| compound | space group | case | method | remark | result |
|---|---|---|---|---|---|
| Mg1 Pd2 Zr1 | - | slab cut parallel to the (110) plane, approx. thickness 9 Å, Zn instead of the outermost Mg | HSE06 | doubtful | electronic density of states near the Fermi level (within about 0.2 eV) 0.535 states/eV per atom |
| ordered Ga0.125Al0.875N | #38 | neutral nitrogen vacancy (site 1 of 6), supercell size: 48 atoms, reference: pure elements | r²SCAN+D3(BJ)-ATM | - | E_f 5.0 eV |